crystal	space group	case	functional	remark	result	measured
Ca2MgCu4Ga3	C222	Li substituting for Cu (site 2 of 3), 1 in 12	DFT-PBEsol	-	substitutional energy 0.10 eV	-
ZnTiO3	#36	(010) surface, d_slab = 13.7 Å	hybrid DFT (HSE06)	-	calculated VBM–CBM gap 4.02 eV	bulk ZnTiO3 (R-3): band gap 3.1 eV
LiCrGe2O6	#15	(001) surface, d_slab = 10.2 Å	hybrid DFT (HSE06)	-	total magnetic moment per atom 0.30 μB/atom	-
PdNi2B	#63	(010) surface, d_slab = 8.3 Å	r2SCAN+rVV10	-	surface formation energy 2.28 J/m2	-
LaYO2Te	I4mm	(100) surface, 4.0 Å film	DFT-PBEsol	-	electron affinity 1.92 eV	-
HfLi4Hg	#12	-	DFT (r2SCAN)	-	cell volume per atom 18.7 Å³ per atom	-
sodalite-type Ca4Al6O13	-	Ni_Al defect, 1 out of 12	rMS-RPBEl	doubtful: it includes the strain energy of another functional's geometry	substitutional energy 6.51 eV	-
Y8IrZn2	#2	neutral Y_Zn defect, 33 atoms/cell	HSE12	-	average DOS within approximately ±0.4 eV of the Fermi level 0.559 states/eV per atom	-
Ge4S2SeTe	R3m	(11-20) surface, 9.8 Å film	DFT-PBEsol	-	surface formation energy 0.34 J/m2	-
Co2TiSnO6	#146	-	rigid-ion Morse (force field)	-	cell volume per atom 11.0 Å³ per atom	-
chalcopyrite CuGaSe2	-	(110) surface, d_slab = 4.0 Å	DFT-PBEsol	-	valence band maximum below the vacuum level 5.61 eV	-
Ti4AlN3	#194	Pb_Ti defect (6-fold site), dopant: Pb, 12.5%	r2SCAN+SOC	-	calculated energy of the lowest unoccupied state relative to the highest occupied state 0.000 eV	-
Pt6Ge3Si	C2/m	neutral Ge-on-Pt antisite (next to 3 Ge, 5 Pt and 2 Si), 30-atom cell, from the pure elements	hybrid DFT (HSE06)	doubtful: it includes the strain energy of another functional's geometry	ΔEf 1.93 eV	-
Mg5Zn4Al4	#2	neutral Al_Zn defect, 26 atoms/cell	DFT (r2SCAN)	-	average DOS within approximately ±0.4 eV of the Fermi level 0.379 states/eV per atom	-
AgIn4	#87	(110) surface, d_slab = 4.9 Å	PET-OMAD-S (machine-learned potential)	-	surface formation energy 0.49 J/m2	-
Pd12GaSb3	#123	neutral Pd_Sb defect (site 2 of 2), 32 atoms/cell	DFT-PBEsol	-	average DOS within approximately ±0.4 eV of the Fermi level 0.588 states/eV per atom	-
Pd3Ag4	#71	(010) surface, d_slab = 7.9 Å	DFT (r2SCAN)	-	surface formation energy 1.35 J/m2	-
MgHgZn4Te6	#156	-	PET-OMAD-S (machine-learned potential)	-	ΔEf -0.41 eV atom⁻¹	-
half-Heusler TmAuSn	-	-	EV93	-	average DOS within approximately ±0.4 eV of the Fermi level 1.990 states/eV per atom; spin polarization P close to the Fermi level -77.88 %; highest spin moment of any atom 1.452 Bohr magnetons	-
Zr2Ge	P4/nmm	(001) surface, 7.7 Å film	DFT (LDA)	-	average DOS within approximately ±0.2 eV of the Fermi level 1.411 states/eV per atom	-
MgAu5Al	#123	neutral V_Mg defect, 28 atoms/cell	hybrid DFT (HSE06)	-	average DOS within approximately ±0.4 eV of the Fermi level 0.275 states/eV per atom	-
Mg2IrZn2	C2/c	In substituting for Zn, 1 in 12	DFT-PBEsol	-	average DOS within approximately ±0.4 eV of the Fermi level 0.350 states/eV per atom	-
BiAs3Se6	#11	(100) surface, d_slab = 21.9 Å	DFT-PBEsol	-	mean nearest-neighbour distance 2.553 angstrom; z_max − z_min of the slab's atomic positions 19.95 angstrom; shortest nearest-neighbor distance 2.373 angstrom	-
BeCdSe2	#115	-	TPSS	-	calculated largest gap near EF 1.710 eV; calculated energy of the lowest unoccupied state relative to the highest occupied state 1.710 eV	-